Computed values

SnCoF6 (I4/m, no. 87) (spins alternating (110) planes) was studied in DFT (r2SCAN) (remark: doubtful: the cells may differ in a second way, such as a distortion that only some of them made, so their differences needn't come from the stated change), where its relative energy (reference: run with ferromagnetic initial moments) equals -482.0 meV per Co atom.
CoLa2O4 (Cmce, no. 64) (spins alternating (001) planes) was studied in DFT (r2SCAN) (remark: doubtful: it includes the strain energy of another functional's geometry), where its relative energy (reference: run with ferromagnetic initial moments) equals -36.64 meV per Co atom.
La2CoPt3Ge4 (P-4m2) (no spin) was studied in optB86b-vdW (remark: doubtful: it includes the strain energy of another functional's geometry), where its relative energy (reference: run with ferromagnetic initial moments) equals 94.04 meV per Co atom.
Within WC, hexagonal tricobalt nitride (spins alternating (0001) planes) (remark: doubtful: it includes the strain energy of another functional's geometry) is found to have a relative energy (reference: run with ferromagnetic initial moments) of 33.63 meV per Co atom.
Within WC, Co4Si (I4/m, no. 87) (spins alternating (001) planes) (remark: doubtful: it includes the strain energy of another functional's geometry) is found to have a relative energy (reference: run with ferromagnetic initial moments) of 2.99 meV per Co atom.
CoBaC2O6 (R-3m, no. 166) (spins alternating (10-10) planes) was studied in PBEsol+SOC (remark: doubtful: it includes the strain energy of another functional's geometry), where its relative energy (reference: run with ferromagnetic initial moments) equals -39.15 meV per Co atom.
Within optPBE-vdW, SnIn3Au3Co (Pmm2, no. 25) (no spin) (remark: doubtful: it includes the strain energy of another functional's geometry) is found to have a relative energy (reference: run with ferromagnetic initial moments) of 9.17 meV per Co atom.
Within DFT (LDA), Pd3Co5 (R3m, no. 160) (no spin) (remark: doubtful: it includes the strain energy of another functional's geometry) is found to have a relative energy (reference: run with ferromagnetic initial moments) of 187.3 meV per Co atom.
Within RPA@PBEsol, PtCo2W (I-4m2, no. 119) (spins alternating (001) planes) (remark: doubtful: it includes the strain energy of another functional's geometry) is found to have a relative energy (reference: run with ferromagnetic initial moments) of 2.36 meV per Co atom.
Within vdW-DF2, Co2B (Fddd) (spins alternating (100) planes) (remark: doubtful: it includes the strain energy of another functional's geometry) is found to have a relative energy (reference: run with ferromagnetic initial moments) of 43.48 meV per Co atom.
Within r2SCAN+rVV10, Zr4CoN5 (I4/m, no. 87) (spins alternating (101) planes) (remark: doubtful: it includes the strain energy of another functional's geometry) is found to have a relative energy (reference: run with ferromagnetic initial moments) of -18.47 meV per Co atom.
Sc3Co2Ga (P4/mmm) (no spin) was studied in DFT (r2SCAN) (remark: doubtful: it includes the strain energy of another functional's geometry), where its relative energy (reference: run with ferromagnetic initial moments) equals 212.1 meV per Co atom.
Within DFT (LDA), Sn2AgAuCo (P3m1, no. 156) (no spin) (remark: doubtful: it includes the strain energy of another functional's geometry) is found to have a relative energy (reference: run with ferromagnetic initial moments) of -0.08 meV per Co atom.
Al2Co3Si (P4/mmm, no. 123) (spins alternating (100) planes) was studied in mBEEF (remark: doubtful: it includes the strain energy of another functional's geometry), where its relative energy (reference: run with ferromagnetic initial moments) equals 26.80 meV per Co atom.
Within MS-PBEl, Co4Sc5Sb (P4/mmm, no. 123) (no spin) (remark: doubtful: it includes the strain energy of another functional's geometry) is found to have a relative energy (reference: run with ferromagnetic initial moments) of 78.04 meV per Co atom.
Within DFT (LDA), InCoHf2 (P4/mmm, no. 123) (no spin) (remark: doubtful: it includes the strain energy of another functional's geometry) is found to have a relative energy (reference: run with ferromagnetic initial moments) of -9.99 meV per Co atom.